Calculated properties

With DFT-r2SCAN, we obtain for YAsS (space group P4/nmm) a lightness in the CIE L*a*b* color space of 73, a color coordinate a* of 9, a CIELAB b* of 26 and a CIE 1976 a,b chroma of 27.